First-principles data

When MoCl5 adsorbed on a full inhibitor layer of benzenethiol (bound by PhSH → C6H5* + S* + ½ H2; 2.0 per nm²) on clean (110) facet of W (surface cell area 1.48 nm², p = 10 Pa) is calculated with transition-state theory on r2SCAN+rVV10 (remark: not checked against measurements; the inhibitors move aside, over an unknown barrier; with estimated vibrations), the log10 of the equilibrium fractional coverage by the intact molecule, ignoring reactions (400 °C) is 0.0. We ran transition-state theory on optB88-vdW//r2SCAN+rVV10 on trichloro(cyclopentadienyl)hafnium adsorbed on a full inhibitor layer of bis(dimethylamino)dimethylsilane (bound by SiMe2(NMe2)2 + H* → SiC4H12N* + C2H7N; 2.1 per nm²), less one molecule per cell, on amorphous SiO2 with 4.1 OH per nm² (1.45 nm² cell, gas at 10 Pa) (remark: not checked against measurements; one patch of a glass that a learned potential made; the reference layer relaxed to a lower form; the slab has a lower form; with estimated vibrations) and found that its log10 of the equilibrium fractional coverage by the intact molecule, ignoring reactions (250 °C) is -5.7. We ran transition-state theory on rev-vdW-DF2//r2SCAN+rVV10 on (tert-butylimido)tris(dimethylamido)tantalum adsorbed on clean (110) facet of Mo (surface cell area 1.12 nm², p = 10 Pa) (remark: this method missed its lab check on desorption) and found that its log10 of the equilibrium fractional coverage by the intact molecule, ignoring reactions (250 °C) is 0.0. When PH3 adsorbed on hydrogen-terminated silicon (110) surface with one H atom on each topmost Si (surface cell area 1.25 nm², p = 10 Pa) is calculated with transition-state theory on r2SCAN+rVV10 (remark: not checked against measurements), the log10 of the equilibrium fractional coverage by the intact molecule, ignoring reactions (250 °C) is -8.5. When bis(ethylcyclopentadienyl)ruthenium adsorbed on a full inhibitor layer of butanethiol (bound by BuSH + OH* → C4H9S* + H2O; 5.7 per nm²) on native cobalt oxide, modelled as wurtzite CoO(0001) with 5.7 bridging OH/nm² (surface cell area 1.40 nm², p = 10 Pa) is calculated with transition-state theory on rev-vdW-DF2//r2SCAN+rVV10 (remark: not checked against measurements; this method nearly closes the oxide's gap; with estimated vibrations), the log10 of the equilibrium fractional coverage by the intact molecule, ignoring reactions (250 °C) is -10.9. We ran transition-state theory on rev-vdW-DF2//r2SCAN+rVV10 on (cyclopentadienyl)tris(dimethylamido)hafnium adsorbed on a full inhibitor layer of 2,2,6,6-tetramethyl-3,5-heptanedione (enol) (bound by Hthd → C11H19O2* + ½ H2; 1.9 per nm²) on clean (0001) facet of Ru (surface cell area 1.57 nm², p = 10 Pa) (remark: not checked against measurements; with estimated vibrations) and found that its log10 of the equilibrium fractional coverage by the intact molecule, ignoring reactions (250 °C) is -10.3. When bis(acetylacetonato)dioxomolybdenum adsorbed on a full inhibitor layer of acetylacetone (enol) (bound by Hacac + NH2* → C5H7O2* + NH3; 3.4 per nm²) on amorphous Si3N4 with 4.3 NH2 and 4.3 NH per nm² (1.16 nm² cell, gas at 10 Pa) is calculated with transition-state theory on r2SCAN+rVV10 (remark: not checked against measurements; crowded by its periodic images; one patch of a glass that a learned potential made; the slab has a lower form; with estimated vibrations), the log10 of the equilibrium fractional coverage by the intact molecule, ignoring reactions (250 °C) is -5.0. We ran transition-state theory on rev-vdW-DF2//r2SCAN+rVV10 on bis(ethylbenzene)molybdenum adsorbed on a full inhibitor layer of butanethiol (bound by BuSH → C4H9S* + ½ H2; 5.6 per nm²) on clean TiN(100) surface (surface cell area 1.78 nm², p = 10 Pa) (remark: not checked against measurements; a structure isn't fully relaxed; its electronic state is in doubt; the reference layer relaxed to a lower form; with estimated vibrations) and found that its log10 of the equilibrium fractional coverage by the intact molecule, ignoring reactions (250 °C) is -10.1. When SiH2Cl2 adsorbed on a-Al2O3 (7.2 OH/nm²) (surface cell area 1.11 nm², p = 10 Pa) is calculated with transition-state theory on optB88-vdW//r2SCAN+rVV10 (remark: not checked against measurements; includes a surface proton's move; one patch of a glass that a learned potential made; the slab has a lower form), the log10 of the equilibrium fractional coverage by the intact molecule, ignoring reactions (250 °C) is -4.2. When (1-ethyl-1,4-cyclohexadiene)(ethylbenzene)ruthenium adsorbed on a-HfO2 (6.7 OH/nm²) (surface cell area 1.19 nm², p = 10 Pa) is calculated with transition-state theory on optB88-vdW//r2SCAN+rVV10 (remark: not checked against measurements; crowded by its periodic images; one patch of a glass that a learned potential made), the log10 of the equilibrium fractional coverage by the intact molecule, ignoring reactions (250 °C) is -1.0. When (cyclopentadienyl)tris(dimethylamido)hafnium adsorbed on a full inhibitor layer of ethanol (bound by EtOH → C2H5O* + ½ H2; 4.7 per nm²), less one molecule per cell, on bare Cu(111) (1.48 nm² cell, gas at 10 Pa) is calculated with transition-state theory on optB88-vdW//r2SCAN+rVV10 (remark: not checked against measurements; the inhibitors move aside, over an unknown barrier; with estimated vibrations), the log10 of the equilibrium fractional coverage by the intact molecule, ignoring reactions (250 °C) is -6.2. When tetrakis(dimethylamido)hafnium adsorbed on a full inhibitor layer of butanethiol (bound by BuSH + OH* → C4H9S* + H2O; 5.2 per nm²), less one molecule per cell, on amorphous InGaZnO4 with 6.9 OH per nm² (1.16 nm² cell, gas at 10 Pa) is calculated with transition-state theory on HSE06-D3(BJ)//r2SCAN+rVV10 (remark: not checked against measurements; one patch of a glass that a learned potential made; the slab has a lower form; with estimated vibrations), the log10 of the equilibrium fractional coverage by the intact molecule, ignoring reactions (250 °C) is -10.0.